DFT results

1. β-Si$_3$N$_4$(0001) surface with 6.0 NH$_2$/nm² and 6.0 NH/nm², reaction N-Ta(NH2)(NMe2)3* + NH3 → N-Ta(NH2)2(NMe2)2* + HNMe2 (co-reactant's ligand exchange; following N-H* + Ta(NMe2)5 → N-Ta(NMe2)4* + HNMe2 and then N-Ta(NMe2)4* + NH3 → N-Ta(NH2)(NMe2)3* + HNMe2; the grafted Ta is bonded to one NH of the surface), 1.50 nm² supercell: r2SCAN+rVV10 (remark: charges from the smooth valence density) QTAIM charge on the reacting Ta atom at the transition state 2.67 e, QTAIM charge on the reacting H atom at the transition state 0.50 e
2. W(110) surface, no adsorbates or surface termination groups, reaction C5H5* → C5H4* + H* (ligand's decomposition on a metal; following CpH → C5H5* + H), 1.13 nm² surface cell: r2SCAN+rVV10 TS bond length of the C–H bond that is cleaved 1.62 Å, lower bound on the imaginary frequency of the transition state 1207 cm^-1